We ran r²SCAN+rVV10 on AgTe3 (I4/mmm) and found that its interband part of Im ε(ω) at a photon energy of 0.5 eV is 67, its interband part of Im ε(ω) at a photon energy of 0.75 eV is 20, its interband part of Im ε(ω) at a photon energy of 1 eV is 22, its interband part of Im ε(ω) at a photon energy of 1.25 eV is 23, its interband part of Im ε(ω) at a photon energy of 1.5 eV is 25 and its interband part of Im ε(ω) at a photon energy of 2 eV is 24.

We ran r²SCAN shifted to the HSE06 gap on NbLiTeO6 (R3, rhombohedral) and found that its ordinary refractive index at 589 nm is 2.15 and its refractive index along the c axis at 589 nm is 2.16.

We ran r²SCAN on AuNa2KO2 (Pnnm, orthorhombic) and found that its 3p orbital population per K atom (occupied states) is 6.0, its K 3p-band center vs. VBM (occupied states) is -13.19 eV, its 5d orbital population per Au atom (occupied states) is 9.4, its Au 5d-band center vs. VBM (occupied states) is -3.20 eV, its 2p orbital population per O atom (occupied states) is 5.2 and its O 2p-band center vs. VBM (occupied states) is -1.76 eV.

We ran HSE on AlAgP2S6 (C2, monoclinic) and found that its theoretical min. direct gap is 3.17 eV and its theoretical Eg^SOC is 2.82 eV.

When InKAs2O7 (P-1, triclinic) is calculated with r²SCAN shifted to the HSE06 gap, the n(0) is 1.69, the ion-clamped dielectric constant is 2.84, the refractive index n (λ = 589 nm) is 1.71, the birefringence in the long-wavelength limit is 0.010, the birefringence at a wavelength of 589 nm is 0.011 and the Vd is 47.

When SnIBr (P3m1, trigonal) is calculated with r²SCAN+rVV10, the electric field gradient Vzz at Sn is 0.94 ×10²¹ V/m², the asymmetry parameter η of the Sn EFG tensor is 0.00, the electric field gradient Vzz at I is 3.97 ×10²¹ V/m², the asymmetry parameter η of the I EFG tensor is 0.00, the unsigned quadrupole coupling constant (QCC) of I is 66.0 MHz and the I NQR frequency ν_NQR (highest line) is 19.8 MHz.

We ran r²SCAN+rVV10 shifted to the HSE06 gap on C9H14Br2N4 (P2_1/m, monoclinic) and found that its photon energy hν at the 1 per micron onset of direct absorption is 4.52 eV, its theoretical E_onset − Eg is 0.20 eV, its photon energy hν at the 10 per micron onset of direct absorption is 4.73 eV, its absorption coefficient at 589 nm from direct transitions is 0.00 per μm and its theoretical maximum power conversion efficiency of a 0.5 μm thick solar cell from direct absorption is 0.0 %.

We ran r²SCAN on RhRuHfSc (P4mm, tetragonal) and found that its N(EF) with SOC is 0.28 per eV per atom and its atomisation energy per atom including spin-orbit effects is 6.29 eV per atom.

When Sc2Ag3In3 (Pmmm) is calculated with r²SCAN, the volume per atom is 20.5 A^3/atom.

When NiSnAs (Pmn21) is calculated with r²SCAN, the mean imaginary part of the interband dielectric function from 800 to 2500 nm is 27.

We ran r²SCAN on RuInSr2O6 (P2_1/c, monoclinic) and found that its elastic tensor component C44 is 76.2 GPa, its elastic tensor component C55 is 71.3 GPa, its elastic tensor component C66 is 73.6 GPa, its elastic tensor component C15 is -3.3 GPa, its elastic tensor component C25 is 1.6 GPa and its elastic tensor component C35 is -0.5 GPa.

We ran r²SCAN+rVV10 on La2Te2S (Ibam, orthorhombic) and found that its electric field gradient Vzz at S is -2.24 ×10²¹ V/m², its asymmetry parameter η of the S EFG tensor is 0.48, its unsigned quadrupole coupling constant (QCC) of S is 3.77 MHz and its S NQR frequency ν_NQR (highest line) is 1.95 MHz.

When Np2CrCs2Se6 (C2/m, monoclinic) is calculated with r²SCAN+rVV10, the enthalpy of formation is -1.48 eV per atom.

We ran r²SCAN+rVV10 on TlRb3Te2 (Ibam, orthorhombic) and found that its density-of-states mass of conduction electrons is 1.5 m_e, its Nc at 300 K is 4.8e+19 cm^-3, its CB1–CB2 separation is 0.15 eV, its mh is 2.2 m_e, its mh* (DOS) is 3.3 m_e and its effective density of states in the valence band at 300 K is 1.5e+20 cm^-3.

We ran r²SCAN on CeBC (P2_12_12_1, orthorhombic) and found that its 5d orbital population per Ce atom (occupied states) is 2.0, its occupied Ce 5d band center relative to the Fermi level is -3.09 eV, its 4f orbital population per Ce atom (occupied states) is 1.1, its occupied Ce 4f band center relative to the Fermi level is -0.56 eV, its 2p orbital population per B atom (occupied states) is 2.3 and its 2p orbital population per C atom (occupied states) is 3.2.

We ran r²SCAN on Pt6NiLa2B (R-3m, rhombohedral) (remark: metallic, and in good metals electrons carry most of the heat) and found that its Pugh ratio (K/G) is 3.13, its vl is 4.00 km s⁻¹, its transverse sound velocity is 1.89 km s⁻¹, its Debye-averaged speed of sound is 2.13 km s⁻¹, its Debye characteristic temperature is 241 K and its amorphous limit of the lattice thermal conductivity is 0.63 W/mK.

When InAgMg5 (P4/mmm, tetragonal) is calculated with r²SCAN, the mean imaginary part of the interband dielectric function from 800 to 2500 nm is 43.

We ran r²SCAN+U on Rb3Cu2CoF9 (C2) and found that its average Bader volume of Rb is 21.7 Å^3, its average Bader volume of Cu is 9.0 Å^3, its average Bader volume of Co is 9.1 Å^3 and its average Bader volume of F is 13.1 Å^3.

We ran r²SCAN+rVV10 shifted to the HSE06 gap on Nb2SiTe4 (P-1, triclinic) and found that its real part of the refractive index at 589 nm with the electric field 29° off the b axis is 3.78, its n (λ = 589 nm, E at 17° to a) is 4.66 and its refractive index along the c axis at 589 nm is 4.59.

When Ti2Tb2O5S2 (I4/mmm, tetragonal) is calculated with r²SCAN shifted to the HSE06 gap, the n(0) is 2.38, the ion-clamped dielectric constant is 5.68, the refractive index n (λ = 589 nm) is 2.51, the birefringence in the long-wavelength limit is 0.041, the birefringence at a wavelength of 589 nm is 0.059 and the photon energy hν at the 1 per micron onset of direct absorption is 2.77 eV.

We ran r²SCAN on MgRaSi (P4/nmm, tetragonal) and found that its average Bader volume of Ra is 35.5 Å^3, its average Bader volume of Mg is 7.7 Å^3 and its average Bader volume of Si is 46.8 Å^3.

When CaYIn2 (P4/mmm) is calculated with r²SCAN, the volume per atom is 27.2 A^3/atom.

When Cs2RbVBr6 (Fm-3m) is calculated with r²SCAN+U+rVV10 shifted to the HSE06 gap, the n(0) is 1.75, the ion-clamped dielectric constant is 3.07, the refractive index n (λ = 589 nm) is 1.80, the Vd is 21, the photon energy hν at the 1 per micron onset of direct absorption is 2.97 eV and the theoretical E_onset − Eg is 0.10 eV.

When Al4HfSc5 (P4/mmm, tetragonal) is calculated with r²SCAN, the reflectance at 450 nm is 54 %, the reflectance at 550 nm is 56 %, the reflectance at 633 nm is 57 % and the reflectance at 650 nm is 57 %.